First-principles data

At the r2SCAN+rVV10 level, the band of the bend of CH bonded to two C and Ru (mixed with the C-C stretch of CH bonded to two C and Ru; the highest in wavenumber of 5 such; 2 modes per cell) at the reacting site after the step O-H* + RuCp2 → O-Ru(C5H5)* + CpH on alpha-cristobalite SiO2 (101) surface carrying 4.9 × 10¹⁴ single silanols/cm² (slab model with a cell area of 1.6 nm²) (remark: the product may have lower forms) shows a share of the named motion in the band of 52 %. According to r2SCAN+rVV10, the band of the scissor of SiH2 bonded to Si (mixed with the scissor of SiH2 bonded to Ge and Si; one mode per cell) at the reacting site after the step Si2H6(g) → Si2H5* + H* (at the two atoms of one dimer (bare Si and bare Ge)) on clean Si(001)-2×1 (2.4 nm² cell) (remark: the product may have lower forms) has a share of the named motion in the band of 68 %.